Computed values

GLLB-SC run on ordered W₀.₅Mo₀.₅Se₁.₅Te₀.₅, two-dimensional (2D) nanosheet, +1.5% uniaxial strain along a shortest lattice vector finished: theoretical Eg = 1.9 eV
PBEsol run on PtMoSeTe₃, two-dimensional (2D) nanosheet finished: density of states within about 0.2 eV of the Fermi energy = 0.749 states/eV per atom
PET-OMat-S (machine-learned potential) run on HgZnSe2 in P3m1, +2.4% uniaxial strain along [1-100] finished: strain energy = 2.421 meV per atom, tension-positive uniaxial stress = 1.181 GPa
PBE+D3 run on CdZn₂O₃ in Cm, #8 finished: volume = 14 Å3/atom
PBE+D3(BJ) run on HfNbSe₄ in P2/m, #10 finished: heat of formation = -1.0 eV per atom
LDA run on ordered Sn₀.₂Ge₀.₈Se₀.₂Te₀.₈ in Cm, #8, -2% biaxial strain in the (100) plane (remark: doubtful: the gap is so narrow that the bands may be inverted) finished: mh* (harmonic average over directions) = 0.180 mₑ
PET-OMat-S (machine-learned potential) run on K2Li8NbVO10 in P1 finished: min. optical phonon freq. at Γ (imag. as negative) = 85.19 cm^-1
PBE run on SbAsSeTe₂, two-dimensional (2D) nanosheet finished: electron affinity (EA) = 4.3 eV